Simulation summary

Calculations on the Cl_S defect in a sheet of silicon(IV) sulfide (SiS2) (1 out of 24) with PBE+D4 (remark: doubtful: it includes the strain energy of another functional's geometry) yield a substitution energy of 1.34 eV.